Calculated properties

Compound; Functional; Remark; Result
CuZn(110) coating on Mo2C(101) (ζ-Fe2N structure); r2SCAN+rVV10; -; "interfacial cleavage energy 2.86 J/m2; effective work of adhesion min(W_sep, 2γ_metal) 2.86 J/m2; Young's contact angle 39 deg"
I4mm Pb2ZrTiO6(110) [perovskite (100)] on P-4m2 InGaP2(001) [zincblende (100)]; r2SCAN+rVV10; -; "work of separation (WoS) 1.13 J/m2; interfacial dipole shift -0.81 eV"
MoP2(010)/W2C(010) stack; r2SCAN+rVV10; -; "work of separation (WoS) 3.09 J/m2; minimum interfacial distance 2.33 Å; contact potential difference (CPD) 0.48 eV"
NiSb(0001)/CaIr2P2(0001) stack; r2SCAN+rVV10; this method failed a lab check: work of separation; work of separation (WoS) 2.22 J/m2
Y4C5(010)/hexagonal GaN(0001)A stack; r2SCAN+rVV10; this method failed a lab check: work of separation; work of separation (WoS) 2.99 J/m2
CuSe2(010)/trigonal GeO2(10-10) stack; r2SCAN+rVV10; this method failed a lab check: work of separation; work of separation (WoS) 0.13 J/m2
Sc(0001) on TiC(110) (rock salt structure); r2SCAN+rVV10; -; "interfacial cleavage energy 4.25 J/m2; effective work of adhesion min(W_sep, 2γ_metal) 3.00 J/m2; Young's contact angle 0 deg"